[HSE06 ΔSCF on r²SCAN+rVV10 geometries] NH2/H-terminated AlN(10-10) (one NH2 on each top-layer Al, one H on each top-layer N), Cl atom (bonded to B) of intact adsorbed BCl3, adsorbate coverage of 1.08 per nm² (remark: not checked against measurements): Cl 2p3/2 binding energy shift relative to Cl bonded to B in gas-phase BCl3 = -3.64 eV